Calculated properties

With MACE-MPA-0 (machine-learned potential), we obtain for InGaAsP in P1, No. 1 a bulk modulus B0 of 55 GPa.

With LAK, we obtain for Ti3Pd2PtIn3 in P-62m, No. 189 a net spin moment of 0.2 μ_B/atom.

Calculations on N_i^0 in SrPtGa in P-6m2, No. 187 (24-atom cell) with HSE06 yield a mean density of states in a window of roughly ±0.4 eV centred on EF of 0.383 states/eV per atom.

Calculations on the (010) surface of MgZn4Se4Te in Imm2, No. 44 (4.1 Å film) with LDA yield an electron affinity χ of 3.5 eV.

With HSE06, we obtain for the (110) surface of WMoSi2 in P4mm, No. 99 (11.2 Å film) a calculated VBM–CBM gap of 0.0 eV.

Calculations on NiPdZn10 in Imm2, No. 44 with SevenNet-l3i5 (machine-learned potential) yield an average volume per atom of 14 Å^3/atom.

Calculations on Fe2SiGe7As3P5 in P1 with r2SCAN yield an electron band mass of 0.37 m_e.

Calculations on Ta_Cu in Cu3Sn in P63/mmc, No. 194 (1 in 18) with PBEsol yield a mean density of states in a window of roughly ±0.4 eV centred on EF of 0.336 states/eV per atom.

Calculations on the (11-20) surface of K2Na2HgAs2 in R-3m, No. 166 (5.3 Å film) with HSE06 yield a calculated direct band gap of 1.363 eV.

With BEEF-vdW, we obtain for Fe4Pt3Ni2 in C2/m a mean density of states in a window of roughly ±0.4 eV centred on EF of 0.805 states/eV per atom, a spin polarisation near the Fermi level of -44.55 % and a max. atomic spin moment ms of 2.825 μ_B.

Calculations on a thin film exposing the (11-20) face of MgTi3O6 (about 8 Å thick (on the ordered crystal's own axes), with Se for the outermost O) with HISS yield an electron affinity χ of 4.7 eV.

Calculations on Li_Zn (site 2 of 5) in CaYZn10 in Pmmm, No. 47 (1 in 20) with LDA (remark: doubtful: it includes the strain energy of another functional's geometry) yield a substitution energy of 0.1 eV.

Calculations on the (110) surface of BaSrTe2 in P4/mmm (17.0 Å film) with MS0 yield an electron affinity χ of 2.3 eV.

With optB88-vdW, we obtain for Hf_i^0 in HfAs in R3m, No. 160 (28-atom cell, Hf-rich) (remark: doubtful: it includes the strain energy of another functional's geometry) an E_f of 4.3 eV.

Calculations on Ti_Sn in IrSn2 in Fm-3m, No. 225 (1 in 16) with LDA yield a mean density of states in a window of roughly ±0.4 eV centred on EF of 0.448 states/eV per atom.

With PBEsol, we obtain for Ge_Pt (site 1 of 2) in D0c Pt3Al (16.7% Ge) a mean density of states in a window of roughly ±0.4 eV centred on EF of 0.428 states/eV per atom.

Calculations on the (11-20) surface of Zr6InC in R-3 (4.3 Å film) with PBEsol yield a vacuum work function of 3.4 eV.

With LDA, we obtain for the (010) surface of VNiGe in P21/m, No. 11 (10.1 Å film) a vacuum work function of 4.8 eV.

Calculations on Rh3PtAl4 in Pmmm, No. 47 with AM05 yield a mean density of states in a window of roughly ±0.4 eV centred on EF of 0.315 states/eV per atom.

With PBEsol, we obtain for YPo in Fm-3m, No. 225 a mean density of states in a window of roughly ±0.4 eV centred on EF of 0.673 states/eV per atom.

With r2SCAN, we obtain for the (110) surface of Co2Pt in I4/mmm, No. 139 (3.7 Å film) a vacuum work function of 5.0 eV.

Calculations on TiTaCo2 in P4/mmm, No. 123 with r2SCAN yield an average volume per atom of 13 Å^3/atom.

Calculations on an atomically thin sheet of VPt4S3Se7 in Cm, No. 8 (2 layers) with r²SCAN+D3(BJ) (remark: doubtful) yield a vacuum work function of 5.2 eV.

With r2SCAN, we obtain for the (110) surface of InGaAsSb in P4mm (10.8 Å film) an average nearest-neighbor distance ⟨dNN⟩ of 2.622 Å, a slab thickness between the outermost nuclei of 8.819 Å and a shortest nearest-neighbor distance of 2.540 Å.

Calculations on V_Sb^0 (next to 2 Ba, 3 Ga and 1 Sn) in BaGaSnSb3 in P21/m, No. 11 (24-atom cell, from the pure elements) with LDA (remark: doubtful: it includes the strain energy of another functional's geometry) yield an E_f of 1.7 eV.

With HSE12s, we obtain for a thin film exposing the (010) face of Al2BAs3 (about 11 Å thick (on the ordered crystal's own axes), with P for the outermost As) an ionization energy of 5.1 eV.

With HSE06, we obtain for Si_As (site 1 of 3) in Al7P4As3 in Cm, No. 8 (1 in 6) a calculated maximum bandgap in the neighbourhood of the Fermi energy of 1.399 eV and a calculated energy gap between occupied and unoccupied states of 0.000 eV.

With HSE06, we obtain for a neutral H interstitial in Cu9ZnGa2 in P4/mmm (48-atom cell) a mean density of states in a window of roughly ±0.4 eV centred on EF of 0.207 states/eV per atom.

Calculations on a neutral Ni-on-Co antisite in FeCo2PtNi4 in P4mm (32-atom cell, from the pure elements) with r2SCAN yield an E_f of 0.0 eV.

Calculations on the (100) surface of HfNbN2 in Pbcm (12.2 Å film) with r2SCAN yield a vacuum work function of 4.1 eV.

Calculations on Hg_Au in L12-ordered Au3Cu (8.33% Hg) with PBEsol yield a mean density of states in a window of roughly ±0.4 eV centred on EF of 0.282 states/eV per atom.

Calculations on V_I^0 in a sheet of CdI2 (36-atom cell) with r²SCAN+rVV10 yield a calculated maximum bandgap in the neighbourhood of the Fermi energy of 2.788 eV and a calculated energy gap between occupied and unoccupied states of 0.000 eV.